When BF₃ adsorbed on the amorphous SiO₂ surface carrying 4.1 OH per square nanometre (molecularly adsorbed at 0.69 per nm²) is calculated with rev-vdW-DF2//r²SCAN+rVV10 (remark: the same calculation in r2SCAN+rVV10 missed its lab check; one small patch, and a learned potential made the glass; the surface is metastable, as it has a lower form; at best metastable, as a reacted form is lower in r2SCAN+rVV10), the adsorption energy, defined as E(adsorbate/surface) − E(surface) − E(free adsorbate) is -0.66 eV.